DFT results

RP Sr3Hf2O7, (001) film at 0% biaxial strain, space group Cmc21, the ideal Ruddlesden-Popper cell's axes a ≤ b by r2SCAN+rVV10 (remark: not checked against measurements) => mean polar displacement of Hf along a 0.010 Å, mean polar displacement of Hf along b 0.010 Å, mean polar displacement of Hf along c 0.000 Å, ionic polarization from formal charges 4.0 μC/cm²
SrHfO3 perovskite with 2 Al on Hf sites and 1 oxygen vacancy per 8 f.u., lowest arrangement found, stress-free, space group Amm2, pseudocubic axes a ≤ b ≤ c by DFT-PBEsol (remark: not checked against measurements; includes local shifts around the defects) => mean polar displacement of Hf along a 0.005 Å, mean polar displacement of Hf along b 0.005 Å, mean polar displacement of Hf along c 0.000 Å, ionic polarization from formal charges 0.6 μC/cm²
Sr-deficient SrHfO3 perovskite (1 Sr vacancy and 2 H on interstitial sites per 8 f.u.), most stable configuration found, stress-free, Pm symmetry, pseudocubic setting (a ≤ b ≤ c) by r2SCAN+rVV10 (remark: not checked against measurements; includes local shifts around the defects) => mean polar displacement of Hf along a 0.047 Å, mean polar displacement of Hf along b 0.000 Å, mean polar displacement of Hf along c 0.010 Å, ionic polarization from formal charges 6.3 μC/cm²
Mg/La co-doped SrHfO3 perovskite (1 Mg replacing Hf and 2 La replacing Sr per 8 f.u.), most stable configuration found, fully relaxed, P1 symmetry, pseudocubic a ≤ b ≤ c by r2SCAN+rVV10 (remark: not checked against measurements; includes local shifts around the defects) => mean polar displacement of Hf along a 0.002 Å, mean polar displacement of Hf along b 0.008 Å, mean polar displacement of Hf along c 0.007 Å, ionic polarization from formal charges 3.7 μC/cm²
perovskite SrHfO3 with 4 Ba for Sr in 8 formula units, one quasi-random cell, stress-free, space group Pmm2, pseudocubic axes a ≤ b ≤ c by DFT-PBEsol (remark: not checked against measurements; includes local shifts around the defects) => mean polar displacement of Hf along a 0.000 Å, mean polar displacement of Hf along b 0.000 Å, mean polar displacement of Hf along c 0.002 Å, ionic polarization from formal charges 0.3 μC/cm²
perovskite SrHfO3 with 1 Sr for Hf and 1 O vacancy in 8 formula units, lowest arrangement found, stress-free, space group P1, pseudocubic axes a ≤ b ≤ c by r2SCAN+rVV10 (remark: not checked against measurements; includes local shifts around the defects) => mean polar displacement of Hf along a 0.056 Å, mean polar displacement of Hf along b 0.014 Å, mean polar displacement of Hf along c 0.031 Å, ionic polarization from formal charges 11.5 μC/cm²
perovskite SrHfO3 with 1 Sc for Hf and 1 interstitial H in 8 formula units, lowest arrangement found, stress-free, space group P1, pseudocubic axes a ≤ b ≤ c by DFT-PBEsol (remark: not checked against measurements; includes local shifts around the defects) => mean polar displacement of Hf along a 0.007 Å, mean polar displacement of Hf along b 0.003 Å, mean polar displacement of Hf along c 0.015 Å, ionic polarization from formal charges 2.2 μC/cm²
perovskite SrHfO3 with 1 substitutional Y_Hf and 1 interstitial H in 8 formula units, most stable configuration found, fully relaxed, P1 symmetry, pseudocubic a ≤ b ≤ c by DFT-PBEsol (remark: not checked against measurements; includes local shifts around the defects) => mean polar displacement of Hf along a 0.015 Å, mean polar displacement of Hf along b 0.007 Å, mean polar displacement of Hf along c 0.004 Å